Calculated properties

| compound | system | method | remark | shortest Si–Si bond length [Å] | longest Si–Si bond length [Å] | length of the Si–Si bond to the adsorbate [Å] |
|---|---|---|---|---|---|---|
| Si(100)-(2×1):Cl with Cl–Si–Si–Cl dimers | surface Si atom (bonded to 3 Si, and to Si of the adsorbate; 1.9 Å below the adsorbate-free surface's top heavy atom) beside reacted SiCl2 (turned into Cl3Si (with Cl from the slab, on Si)), adsorption density 0.85 nm⁻² | r²SCAN+rVV10 | other products may be lower | 2.37 | 2.42 | 2.35 |